DFT results

When a 5-layer stack of BN in Ab Ca Ac Ca Ab stacking (sites lettered from the bottom, anions in capitals) is calculated with HSE06 on r²SCAN+rVV10 geometries (remark: not checked against measurements), the EC(M) − E_vac,top is -0.899 eV, the contribution of layer 1 from the bottom to the conduction band minimum is 7 %, the contribution of layer 2 from the bottom to the conduction band minimum is 24 %, the contribution of layer 3 from the bottom to the conduction band minimum is 37 %, the contribution of layer 4 from the bottom to the conduction band minimum is 24 % and the contribution of layer 5 from the bottom to the conduction band minimum is 7 %.
We ran r²SCAN+rVV10 on a 5-layer stack of WSe2 in AbA CaC AbA BaB AbA stacking (sites lettered from the bottom, anions in capitals) (remark: not checked against measurements) and found that its CBM energy at 0.53 of the distance from Γ to K, referenced to the top-surface vacuum level is -3.845 eV, its contribution of layer 1 from the bottom to the conduction band minimum is 7 %, its contribution of layer 2 from the bottom to the conduction band minimum is 26 %, its contribution of layer 3 from the bottom to the conduction band minimum is 31 %, its contribution of layer 4 from the bottom to the conduction band minimum is 27 % and its contribution of layer 5 from the bottom to the conduction band minimum is 10 %.
We ran rev-vdW-DF2 with spin-orbit coupling on a 5-layer stack of MoS2 in AbA CaC AbA BcB CbC stacking (sites lettered from the bottom, anions in capitals) (remark: not checked against measurements) and found that its CBM energy at 0.56 of the distance from Γ to K, referenced to the top-surface vacuum level is -4.672 eV, its contribution of layer 1 from the bottom to the conduction band minimum is 14 %, its contribution of layer 2 from the bottom to the conduction band minimum is 43 %, its contribution of layer 3 from the bottom to the conduction band minimum is 30 %, its contribution of layer 4 from the bottom to the conduction band minimum is 11 % and its contribution of layer 5 from the bottom to the conduction band minimum is 3 %.